We ran LAK + Landauer transport on Cl at the Σ9 (114)[1-10] symmetric tilt boundary in body-centred cubic W (interstitial solute, areal density 2.35 nm⁻²) (remark: the same calculation in r2SCAN missed its lab check on pure metals' clean boundaries; may not be converged) and found that its specific resistance added to the clean boundary's is 0.4 fΩ m², its specific resistance is 1.94 fΩ m², its mean electron reflection probability is 59.8 % and its Landauer conductance per area is 0.3079 ×10¹⁵ S/m².